DFT results

Cd on Ga's site next to F on N's site in wurtzite GaN [P63mc] (charge +1) was studied in r2SCAN (remark: such values missed their lab check, which had only other elements), where its defect-induced change in the 2p binding energy of one gallium atom 2.6 Å from the center of the defect (initial-state model, relative to the perfect crystal) equals 1.21 eV, its initial-state Ga 2p BE shift vs. the perfect crystal (avg. of 2 atoms, 2.7 Å from defect center) equals 1.21 eV, its initial-state Ga 2p BE shift vs. the perfect crystal (avg. of 2 atoms, 3.9 Å from defect center) equals 0.13 eV and its initial-state Ga 2p BE shift vs. the perfect crystal (avg. of 2 atoms, 4.1 Å from defect center) equals 0.12 eV.